DFT results

r2SCAN+rVV10 run on polar Pca2₁ phase of Hf₀.₅Zr₀.₅O₂ with 12.5 cat.% Gd and compensating vacancies on 3.12% of O sites, (001) film, +2% biaxial strain, Hf₁₄Zr₁₄Gd₄O₆₂ SQS cell, single domain, axis 1 = long axis, axis 3 ∥ P (fluorite reference) (remark: not checked against measurements) finished: elastic constant C11 = 241 GPa, elastic constant C22 = 335 GPa, elastic constant C33 = 336 GPa, elastic constant C23 = 107 GPa, elastic constant C13 = 82 GPa, elastic constant C12 = 77 GPa
LAK on r2SCAN geometries run on amorphous In-Zn oxide (In:Zn = 2:1), In atom (bonded to 5 O; 3.51 Å from the defect) at an O vacancy holding two H (charge +2; as one H on metal and a hydroxyl; the missing O was bonded to 4 In; nearest metals In at 2.1 Å, In at 2.2 Å, In at 2.7 Å, In at 3.1 Å and In at 3.5 Å) (remark: such values missed their lab check, which had only other elements; a learned potential made the glass) finished: quadrupole coupling C_Q of ¹¹⁵In = 331 MHz